{"compound": "elementary step RuO4* → RuO3* + O* on RuSi(110) (CsCl structure, Ru/Si termination) precovered with 4.1 I nm⁻²", "system": "0.97 nm² cell", "method": "RPBE//rev-vdW-DF2", "remark": "the surface itself rearranges; the layer rearranges into a higher form than its reference, and a lower one may exist; an earlier saddle may be higher; the top lies below the separated reactants or products", "activation barrier from the adsorbed reactant [eV]": -0.15, "energy of the transition state relative to the gas-phase reactant [eV]": -1.62, "energy of the transition state less that on the clean surface, both relative to the gas [eV]": 0.69}
{"compound": "rhombohedral lanthanum aluminate", "system": "hafnium–vacancy complex (Hf_{Al}–V_{La}), charge -2", "method": "r2SCAN meta-GGA", "remark": "such values missed their lab check, which had only other elements", "initial-state La 3d binding-energy shift from the perfect crystal (one atom 5.6 Å from the defect's centre) [eV]": -0.37}
{"compound": "C on O's site with added H near the interface of amorphous Al2O3 on β-Ga2O3(-201)", "system": "0.8 Å into the β-Ga2O3 from interface 1", "method": "TASK", "remark": "one site in one model; a metastable level in HSE06; the same calculation in HSE06 missed its lab check", "transition level above valence band of β-Ga2O3 (0/-1) [eV]": 1.65}
{"compound": "tungsten interstitial in amorphous Si2N2O", "system": "charge 0, mean over cells", "method": "PBEsol on r2SCAN geometries", "remark": "not checked against measurements; a learned potential made the glass; a lower path may be missing; charge or spin leaves the guest in some cells; the guest binds to a flaw of the glass in some cells", "barrier to migrate 10 Å from its lowest site [eV]": 4.07}
{"compound": "amorphous In-Ga-Zn-O (In:Ga:Zn = 1:3:6)", "system": "11 non-hydroxyl O atoms (those within 4 Å of the defect) at interstitial H (charge -1; as a hydroxyl; nearest metals Zn at 2.4 Å, Ga at 2.4 Å, Zn at 2.5 Å, Zn at 2.6 Å and Ga at 2.6 Å)", "method": "r2SCAN meta-GGA", "remark": "not checked against measurements; a learned potential made the glass; metals trap two of the electrons, and in HSE06 such forms are almost never as stable as charge +1; includes a lasting rearrangement of the glass; without the cell's charged background, about 0.2 eV higher per unit of positive charge", "mean initial-state O 1s binding-energy shift (relative to the same atoms without the defect) [eV]": -0.12}
{"compound": "aqueous conversion of [Ti(C6H5O3)(OH)(H2O)3]²⁺ (distorted octahedral, singlet, ligand bound by 1 carbonyl O and 1 phenolic O) to [TiO(C6H6O3)(H2O)4]²⁺ (octahedral, singlet, ligand bound by 1 phenolic O, protonated at carbonyl O)", "system": "balanced by liquid water; ligand, in any protonation state: maltolate", "method": "LC-ωPBE-D3(BJ)/SMD//B3LYP-D4 with no outer waters", "remark": "not checked against measurements", "standard Gibbs energy change at 25 °C [kJ/mol]": 6.7}
{"compound": "extra hydrogen atom in an interstitial position near the boundary between HfO2/SiO2 and the (001) face of Si0.75Ge0.25 strained to match silicon", "system": "1.3 Å into the amorphous SiO2 from interface 1, the upper (001) face of Si0.75Ge0.25 against SiO2, bonded to 1 Si at charge +1, bonded to 1 Si at charge -1", "method": "r2SCAN meta-GGA", "remark": "one site in one model; one charge is only metastable; its rebonding leaves an atom further out short of a bond; not converged with the cell's size; the same calculation in HSE06 missed its lab check", "transition level above valence band of Si0.75Ge0.25 (+1/-1) [eV]": -0.12}
{"compound": "bare, unpassivated (10-10) AlN", "system": "O atom (in C12H10Co2O6; bonded to C; 4.1 Å above the adsorbate-free surface's top heavy atom) of reacted dicobalt hexacarbonyl tert-butylacetylene (rearranged), coverage 0.59 per nm²", "method": "PBEsol ΔSCF on r2SCAN+rVV10 geometries", "remark": "its lab check passed, but had no case like this; other products may be lower; less sure, as electrons probably drifted into a level that the hole pulls down", "core-level O 1s binding energy (from the vacuum level of the adsorbate-free surface, calibrated to one measured line) [eV]": 538.80}
{"compound": "wurtzite indium nitride", "system": "calcium replacing indium", "method": "DD-RSH-CAM", "remark": "an unsure finite-size correction; this method missed its lab check", "transition level above valence band (0/-1) [eV]": 0.36, "transition level below conduction band (0/-1) [eV]": 0.32}
{"compound": "monoclinic HfO2", "space_group": "P21/c", "system": "F on O's site next to Lu on Hf's site, on the O site with 3 Hf neighbours at a mean 2.08 Å, net spin 0 μB at charge 0 and 1 μB at charge -1", "method": "HISS", "remark": "depends on the cell's size; from an extrapolated curve; such values missed their lab check", "relaxation energy (charge -1, from the geometry of charge 0) [eV]": 0.93, "Huang Rhys factor (charge -1, from the geometry of charge 0)": 24}
{"compound": "α-Al2O3", "space_group": "R-3c", "system": "C on Al's site, net spin 1 μB at charge +2 and 0 μB at charge +1", "method": "HISS + one-dimensional multiphonon theory with HSE06 coupling", "remark": "such values missed their lab check badly, and real capture can be far faster", "direct multiphonon capture cross-section at 300 K (hole capture at charge +1) [cm²]": 1.9e-18}
{"compound": "amorphous In-Ga oxide (In:Ga = 1:2)", "system": "Ga atom (bonded to 5 O; 2.62 Å from the defect) at an O vacancy (charge +2; the missing O was bonded to 1 In and 2 Ga; nearest metals Ga at 2.1 Å, In at 2.1 Å, Ga at 2.2 Å, Ga at 2.6 Å and Ga at 3.4 Å)", "method": "r2SCAN meta-GGA", "remark": "such values missed their lab check; a learned potential made the glass; the sign means little, as η is near 1", "quadrupole coupling C_Q of ⁷¹Ga [MHz]": -5.9, "field-gradient asymmetry η": 0.97}